First-principles data

When Br substituting for Se (site 1 of 3) in Pt2SSe3 (P3m1) (1 in 12) is calculated with PBE+D3(BJ), the density of states within about 0.4 eV of the Fermi level is 0.285 states/eV per atom.
When a neutral O interstitial in LiC6 (P6/mmm) (42-atom cell) is calculated with r²SCAN+D4 (remark: doubtful), the density of states within about 0.4 eV of the Fermi level is 0.137 states/eV per atom.
We ran vdW-DF on fcc copper and found that its density of states within about 0.4 eV of the Fermi level is 0.269 states/eV per atom.
We ran GGA-PBE on Si4Ge3C (P3m1, No. 156) and found that its density of states within about 0.4 eV of the Fermi level is 0.130 states/eV per atom.
We ran DFT-LDA on Pb2ZrTaO6 (P4/mmm, No. 123) and found that its density of states within about 0.4 eV of the Fermi level is 0.366 states/eV per atom.
When a sheet of TaS2 is calculated with GGA-PBE, the density of states within about 0.4 eV of the Fermi level is 0.460 states/eV per atom.
We ran r²SCAN on Hf substituting for Ti (site 1 of 2) in Ti2TaNbRu4 (P4/mmm, No. 123) (25% Hf) (remark: doubtful) and found that its density of states within about 0.4 eV of the Fermi level is 0.766 states/eV per atom.
When a neutral C vacancy (site 2 of 3) in SnSi4C3Ge2 (P3m1) (30-atom cell) is calculated with WC, the density of states within about 0.4 eV of the Fermi level is 0.199 states/eV per atom.
When Al substituting for Si (site 3 of 4) in Si4GeSn3 (R3m, No. 160) (25% Al) is calculated with DFT-LDA, the density of states within about 0.4 eV of the Fermi level is 0.195 states/eV per atom.
When Au3Ag3Sn2 (Amm2, No. 38) is calculated with r²SCAN+rVV10+SOC, the density of states within about 0.4 eV of the Fermi level is 0.295 states/eV per atom.
We ran r²SCAN on RbKBa6 (P-6m2) and found that its density of states within about 0.4 eV of the Fermi level is 1.532 states/eV per atom.
When In substituting for Sn (next to 1 Si and 3 Sn) in Sn2GeSi (R3m, No. 160) (1 in 14) is calculated with GGA-PBEsol, the density of states within about 0.4 eV of the Fermi level is 0.214 states/eV per atom.
We ran GGA-PBE on a neutral Mo-on-S antisite (3-fold site) in molybdenum trisulfide (Imma, No. 74) (32-atom cell) and found that its density of states within about 0.4 eV of the Fermi level is 0.562 states/eV per atom.
When a neutral Ti-on-Si antisite in TiSiGe (P2/c) (24-atom cell) is calculated with r²SCAN, the density of states within about 0.4 eV of the Fermi level is 0.440 states/eV per atom.
When Sc2NbVAl4Sb4 (C222) is calculated with GGA-PBEsol, the density of states within about 0.4 eV of the Fermi level is 0.541 states/eV per atom and the energy of mixing from ScVAl2Sb2 and ScNbAl2Sb2 in the F222 structure is -0.674 meV/atom.
When W3GeSi5 (Fmm2, No. 42) is calculated with PW91, the density of states within about 0.4 eV of the Fermi level is 0.148 states/eV per atom.